## FeCrO4, sheet, +1.5% uniaxial strain in its plane, at right angles to a shortest lattice vector
GGA-PBE results
work function: 7.02 eV

## ZrSnSe4, two-dimensional structure, lattice parameters set to ZrSnS4 values
GGA-PBE results
work function: 5.60 eV

## Ga2Te2S, two-dimensional structure
GGA-PBEsol results
work function: 5.08 eV

## ReMoS4, two-dimensional structure, uniaxially strained in-plane by +1.6%, normal to a shortest lattice vector, remaining dimensions unchanged
GGA-PBEsol results
work function: 4.56 eV

## Hf2Te3S3, sheet, +3% biaxial strain in its plane
GGA-PBE results
work function: 4.80 eV

## ReSeS, two-dimensional structure, lattice parameters set to TaSeS values
GGA-PBE results
remark: doubtful
work function: 3.84 eV

## SnZrSSe3, two-dimensional structure
GGA-PBEsol results
remark: doubtful
work function: 5.93 eV

## Zr2TaTiSe8, two-dimensional structure
GGA-PBEsol results
remark: doubtful
work function: 5.12 eV

## TiSSe, two-dimensional structure
RPBE results
work function: 5.38 eV

## NbWS4, sheet
r²SCAN results
work function: 6.07 eV

## TaS2, two-dimensional structure
GGA-PBE results
work function: 5.91 eV

## HfNbSe2Te2, two-dimensional structure
rVV10 results
remark: doubtful
work function: 4.58 eV

## GeSSe, two-dimensional structure, biaxial strain ε∥ = -1%
GGA-PBEsol results
remark: doubtful
work function: 5.76 eV

## PbSiCSn, two-dimensional structure
GGA-PBE results
remark: doubtful
work function: 4.35 eV

## TaSnS3Se, two-dimensional structure, biaxial strain ε∥ = +2%
GGA-PBE results
work function: 5.44 eV

## Pt3Se4Te2, sheet, +2% biaxial strain in its plane
GGA-PBEsol results
work function: 4.87 eV

## C, sheet
r²SCAN results
remark: doubtful
work function: 4.27 eV

## CrTaS4, two-dimensional structure
r²SCAN results
remark: not the ground state
work function: 5.87 eV

## MoVS4, two-dimensional structure
GGA-PBEsol results
work function: 5.97 eV

## V2Cl3Br3, sheet, on the lattice of Ti2Cl3Br3
GGA-PBE results
remark: doubtful
work function: 5.75 eV

## YTe3, two-dimensional structure
GGA-PBE results
work function: 4.81 eV

## CoCrS2I2, two-dimensional structure
PBEsol+U results
remark: doubtful
work function: 5.44 eV

## Mn2S2Se, two-dimensional structure
GGA-PBE results
work function: 5.52 eV

## PbHfNP, two-dimensional structure, biaxial strain ε∥ = -1.5%
GGA-PBE results
remark: doubtful
work function: 4.78 eV